## Mo2S2SeTe (P3m1), +1.5% biaxial strain in the (0001) plane
LDA results
energy difference ΔE with respect to the unstrained lattice: 6.644 meV atom⁻¹
average in-plane stress (tensile positive): 3.597 GPa

## Al3Ga2P2As3 (#8), biaxially strained by +3.6% in the (001) plane
PBE results
energy difference ΔE with respect to the unstrained lattice: 20.69 meV atom⁻¹
average in-plane stress (tensile positive): 3.987 GPa

## VMoTa2C4 (#12), biaxially strained by -1% in the (001) plane
MACE-MPA-0 (machine-learned potential) results
energy difference ΔE with respect to the unstrained lattice: 4.526 meV atom⁻¹
average in-plane stress (tensile positive): -7.010 GPa

## α-quartz SiO2, (0001) biaxial strain, ε∥ = +2%, ε⊥ = 0
PET-OMAD-S+D3(BJ) (machine-learned potential) results
energy difference ΔE with respect to the unstrained lattice: 2.532 meV atom⁻¹
average in-plane stress (tensile positive): 1.608 GPa

## Ni3Co3Fe2 (#115), +3% [110]/[001] shear strain
PET-OMat-S (machine-learned potential) results
energy difference ΔE with respect to the unstrained lattice: 4.272 meV atom⁻¹
tangential stress: 4.149 GPa

## 6H-SiC (P63mc), -1.2% biaxial strain in the (11-20) plane
PBEsol results
energy difference ΔE with respect to the unstrained lattice: 5.210 meV atom⁻¹
average in-plane stress (tensile positive): -6.740 GPa

## Ni3CoSi4 (#6), +3% axial strain along [010] at fixed cross-section
GFN1-xTB (tight binding) results
remark: doubtful: it relaxed to a cell whose proportions differ from the given one's by over 8%
energy difference ΔE with respect to the unstrained lattice: 5.073 meV atom⁻¹
longitudinal stress in uniaxial tension (+) or compression (−): 3.882 GPa

## rhombohedral TiBaO3, +4.5% [0001]/[11-20] shear strain
PBE results
energy difference ΔE with respect to the unstrained lattice: 2.652 meV atom⁻¹
tangential stress: 1.302 GPa

## TiNb3O8 (#65), -1.5% [010] uniaxial strain
MACE-MPA-0 (machine-learned potential) results
energy difference ΔE with respect to the unstrained lattice: 2.810 meV atom⁻¹
longitudinal stress in uniaxial tension (+) or compression (−): -5.049 GPa

## Pb2SSe (#123), +1% [001] uniaxial strain
PBEsol results
energy difference ΔE with respect to the unstrained lattice: 1.038 meV atom⁻¹
longitudinal stress in uniaxial tension (+) or compression (−): 1.310 GPa

## GaAlAsP (Cm), +3% uniaxial strain along [100], other dimensions held
PET-OMat-S (machine-learned potential) results
energy difference ΔE with respect to the unstrained lattice: 8.126 meV atom⁻¹
longitudinal stress in uniaxial tension (+) or compression (−): 3.829 GPa

## NiCo3Si8 (#65), biaxially strained by +1.6% in the (001) plane
PET-MAD-S 1.6 (machine-learned potential) results
energy difference ΔE with respect to the unstrained lattice: 5.590 meV atom⁻¹
average in-plane stress (tensile positive): 4.285 GPa

## MgGeN2 (P3m1), +1.6% biaxial strain in the (0001) plane
PET-MAD-S 1.6 (machine-learned potential) results
energy difference ΔE with respect to the unstrained lattice: 6.106 meV atom⁻¹
average in-plane stress (tensile positive): 4.952 GPa

## AlScN2 (#33), biaxially strained by -0.75% in the (100) plane
SevenNet-0 (machine-learned potential) results
remark: doubtful: it relaxed to a cell whose proportions differ from the given one's by over 8%
energy difference ΔE with respect to the unstrained lattice: 0.931 meV atom⁻¹
average in-plane stress (tensile positive): -1.599 GPa

## MoWSe4 (#51), biaxially strained by +0.5% in the (001) plane
GFN1-xTB (tight binding) results
energy difference ΔE with respect to the unstrained lattice: 0.369 meV atom⁻¹
average in-plane stress (tensile positive): 0.600 GPa

## In4CuAg3 (#25), (001) biaxial strain, ε∥ = +1.5%, ε⊥ = 0
PET-OMat-S (machine-learned potential) results
energy difference ΔE with respect to the unstrained lattice: 3.921 meV atom⁻¹
average in-plane stress (tensile positive): 1.917 GPa

## ZnSe, +1% [111] uniaxial strain
RPBE results
energy difference ΔE with respect to the unstrained lattice: 0.604 meV atom⁻¹
longitudinal stress in uniaxial tension (+) or compression (−): 0.822 GPa

## GaP (R-3m), +2% biaxial strain in the (11-20) plane
PBE results
energy difference ΔE with respect to the unstrained lattice: 8.084 meV atom⁻¹
average in-plane stress (tensile positive): 3.135 GPa

## Ni8CO (#123), +1% [001] uniaxial strain
PET-OMat-S (machine-learned potential) results
energy difference ΔE with respect to the unstrained lattice: 0.512 meV atom⁻¹
longitudinal stress in uniaxial tension (+) or compression (−): 1.467 GPa

## gamma-InSe (R3m), +2.25% uniaxial strain along [11-20]
PBE+D3(BJ) results
energy difference ΔE with respect to the unstrained lattice: 2.327 meV atom⁻¹
longitudinal stress in uniaxial tension (+) or compression (−): 1.115 GPa

## purple plague (AuAl2) (Fm-3m), +0.5% uniaxial strain along [111]
EAM (force field) results
energy difference ΔE with respect to the unstrained lattice: -0.197 meV atom⁻¹
longitudinal stress in uniaxial tension (+) or compression (−): -0.626 GPa

## V2MgO4 (#141), biaxially strained by +0.5% in the (001) plane
CHGNet 0.3.0 (machine-learned potential) results
energy difference ΔE with respect to the unstrained lattice: 0.264 meV atom⁻¹
average in-plane stress (tensile positive): 0.078 GPa

## ZrGeO4 (#119), biaxially strained by +1.5% in the (110) plane
r²SCAN results
energy difference ΔE with respect to the unstrained lattice: 4.099 meV atom⁻¹
average in-plane stress (tensile positive): 3.518 GPa

## GaN, biaxially strained by +2.4% in the (11-20) plane
WC results
remark: doubtful: it includes the strain energy of another functional's geometry
energy difference ΔE with respect to the unstrained lattice: 29.92 meV atom⁻¹

## AlGaIn2Sb4 (#6), (100) biaxial strain, ε∥ = +1.6%, ε⊥ = 0
PBEsol results
energy difference ΔE with respect to the unstrained lattice: 4.696 meV atom⁻¹
average in-plane stress (tensile positive): 1.470 GPa

## TaNbAsP (Imm2), -2% biaxial strain in the (001) plane
MACE-MPA-0 (machine-learned potential) results
energy difference ΔE with respect to the unstrained lattice: 17.04 meV atom⁻¹
average in-plane stress (tensile positive): -8.447 GPa

## ZrPCl (#156), biaxially strained by +1.2% in the (0001) plane
PET-OMAD-S+D3(BJ) (machine-learned potential) results
energy difference ΔE with respect to the unstrained lattice: 2.427 meV atom⁻¹
average in-plane stress (tensile positive): 1.473 GPa

## cubic NiO, (001) biaxial strain, ε∥ = +2.4%, ε⊥ = 0
rigid-ion Morse (force field) results
remark: not the ground state
energy difference ΔE with respect to the unstrained lattice: 13.68 meV atom⁻¹
average in-plane stress (tensile positive): 9.168 GPa

## Sn2CdMgO6 (#146), biaxially strained by +1% in the (0001) plane
PBE results
energy difference ΔE with respect to the unstrained lattice: 2.252 meV atom⁻¹
average in-plane stress (tensile positive): 3.068 GPa

## NiWTi2Si4 (#6), (001) biaxial strain, ε∥ = +2.4%, ε⊥ = 0
PBEsol results
remark: doubtful
energy difference ΔE with respect to the unstrained lattice: 19.28 meV atom⁻¹

## Al3GaN4 (#166), biaxially strained by +0.75% in the (11-20) plane
PBE results
energy difference ΔE with respect to the unstrained lattice: 1.775 meV atom⁻¹
average in-plane stress (tensile positive): 4.463 GPa

## cubic perovskite SnBaO3, biaxially strained by -2.4% in the (110) plane
PBE results
energy difference ΔE with respect to the unstrained lattice: 16.55 meV atom⁻¹
average in-plane stress (tensile positive): -7.763 GPa